Computed values

r2SCAN+rVV10 run on Nb on B's site in free-standing monolayer h-BN (remark: the conduction band edge is a weakly bound state; such values missed their lab check) finished: transition level below conduction band (+2/+1) = 6.88 eV, transition level below conduction band (+1/0) = 3.78 eV, transition level below conduction band (0/-1) = 1.05 eV
HISS run on V_O containing one H in a-Ga2O3, mean of the values at the individual sites (remark: a learned potential made the glass; not checked against measurements) finished: transition level below conduction band (+1/-1) = 0.30 eV, transition level below conduction band (+1/-1, after any downhill hop at each charge) = 0.24 eV
HSE06 hybrid DFT run on Cl_O defect in a-Ga-Zn-O (Ga/Zn = 1/2), O site, first-shell Zn at 1.90, 1.92, 1.95 and 2.04 Å in the undefected cell (remark: a learned potential made the glass; not checked against measurements; one site in one model; includes a lasting rearrangement of the glass) finished: transition level below conduction band (+1/-1) = -0.43 eV
HSE06 (relaxed in HSE06) run on substitutional nitrogen impurity (N_O) in amorphous InGaZnO4, O site, original bond lengths 1.89 Å (Ga), 2.07 Å (Zn), 2.13 Å (In), 2.15 Å (Zn) (remark: a learned potential made the glass; not checked against measurements, and a related check on crystals missed; one site in one model) finished: transition level below conduction band (+1/0) = 0.66 eV, transition level below conduction band (0/-1) = 0.64 eV, transition level above valence band (+1/-1) = 1.87 eV, transition level above valence band (+1/0) = 1.86 eV, transition level above valence band (0/-1) = 1.88 eV
HSE06 (relaxed in HSE06) run on Cl on O's site in amorphous In-Ga-Zn oxide (In:Ga:Zn = 2:2:1), at an O site originally bonded to Zn at 1.91 Å, In at 2.14 Å, In at 2.18 Å, In at 2.25 Å (remark: a learned potential made the glass; not checked against measurements; one site in one model) finished: transition level below conduction band (+1/-1) = -0.70 eV
HSE06 hybrid DFT run on Cl occupying the oxygen site in amorphous 2:1:1 In-Ga-Zn oxide, mean of the values at the individual sites (remark: a learned potential made the glass; not checked against measurements; some of its traps are shallow in r2SCAN, and may ionise in a larger cell) finished: transition level below conduction band (+1/-1) = -0.63 eV
DD-PBE0 run on Cl occupying the oxygen site in amorphous 5:1:6 In-Ga-Zn oxide, oxygen site, original nearest neighbors: Ga 1.87 Å, Zn 2.02 Å, Zn 2.10 Å, Zn 2.14 Å (remark: a learned potential made the glass; not checked against measurements; one site in one model; may include the glass's own relaxation) finished: transition level below conduction band (+1/-1) = -0.54 eV
HSE06 (relaxed in HSE06) run on N_O defect in a-In-Zn-O (In/Zn = 5/1), O site originally coordinated by Zn (1.93 Å) and two In (2.10 and 2.14 Å) (remark: a learned potential made the glass; not checked against measurements, and a related check on crystals missed; one site in one model) finished: transition level below conduction band (+1/0) = -0.26 eV, transition level below conduction band (0/-1) = 0.00 eV, transition level above valence band (+1/-1) = 2.13 eV, transition level above valence band (+1/0) = 2.25 eV, transition level above valence band (0/-1) = 2.00 eV
DD-PBE0 run on defect of charge +2 consisting of holes self-trapped as a peroxide in an amorphous oxide of indium, gallium and zinc in the atomic ratio 2:1:3, localized within a few Å of a VBM O site, initially with d(O–Zn) = 1.93, 1.95, 2.00 Å and d(O–In) = 2.52 Å (remark: a learned potential made the glass; not checked against measurements, and a related check on crystals missed; one site in one model) finished: transition level below conduction band (+2/0) = 1.71 eV, transition level above valence band (+2/0) = 1.22 eV
HISS run on interstitial O in amorphous In-Ga-Zn oxide (In:Ga:Zn = 10:1:1), at a site where it rests at charge 0 as a peroxide ion, with O bonded to In at 2.24 Å, Ga at 2.26 Å, In at 2.27 Å, and O bonded to In at 2.14 Å, In at 2.29 Å (remark: a learned potential made the glass; not checked against measurements, and a related check on crystals missed; one site in one model) finished: transition level below conduction band (0/-2) = 1.00 eV, transition level above valence band (0/-2) = 1.94 eV
HSE06 hybrid DFT run on O at an interstitial site in amorphous In-Ga oxide (In:Ga = 2:1 at. ratio), site relaxing to a peroxide at q = 0, d(O–In) = 2.14, 2.15 Å on the first O and 2.27, 2.28, 2.63 Å on the second (remark: a learned potential made the glass; not checked against measurements, and a related check on crystals missed; the RPA puts such levels lower in energy; one site in one model; includes a lasting rearrangement of the glass) finished: transition level below conduction band (0/-2) = 0.51 eV
DD-PBE0 run on N_O defect in a-In-Zn-O (In/Zn = 2/1), site: O, original first shell: 3 In at 2.09/2.22/2.25 Å + 1 Zn at 2.47 Å (remark: a learned potential made the glass; not checked against measurements, and a related check on crystals missed; a single hole may be bound too weakly; one site in one model) finished: transition level below conduction band (+1/0) = -0.77 eV, transition level above valence band (+1/0) = 3.29 eV
r2SCAN meta-GGA run on hydrogen interstitial defect in amorphous In-Ga-Zn oxide of metal composition In:Ga:Zn = 3:1:1, 168-atom model no. 8 (remark: a learned potential made the glass; not checked against measurements; the RPA puts such levels lower in energy; the trap may ionise in a larger cell) finished: transition level below conduction band (+1/-1, between each charge's most stable site) = -1.11 eV
HSE06 (relaxed in HSE06) run on N_O defect in a-In-Zn-O (In/Zn = 1/1), 3-fold O site, pre-defect distances 1.87/1.95 Å to Zn and 2.03 Å to In (remark: a learned potential made the glass; not checked against measurements, and a related check on crystals missed; one site in one model) finished: transition level below conduction band (+1/0) = 0.55 eV, transition level above valence band (+1/0) = 1.57 eV
DD-PBE0 run on O at an interstitial site in amorphous In-Ga oxide (In:Ga = 1:2 at. ratio), at a site where it rests at charge 0 as a peroxide ion, with O bonded to Ga at 2.01 Å, Ga at 2.10 Å, In at 2.45 Å, and O bonded to Ga at 1.94 Å, In at 2.33 Å (remark: a learned potential made the glass; not checked against measurements, and a related check on crystals missed; one site in one model) finished: transition level below conduction band (0/-2) = 1.60 eV, transition level above valence band (0/-2) = 2.40 eV
r2SCAN meta-GGA run on N_O defect in a-In-Ga-O (In/Ga = 1/1), on a host O site, original nearest neighbours Ga (1.82 Å), Ga (2.01 Å), In (2.16 Å) and In (2.20 Å) (remark: a learned potential made the glass; not checked against measurements, and a related check on crystals missed; a single hole may be bound too weakly; one site in one model) finished: transition level below conduction band (+1/0) = -0.48 eV, transition level above valence band (+1/0) = 1.95 eV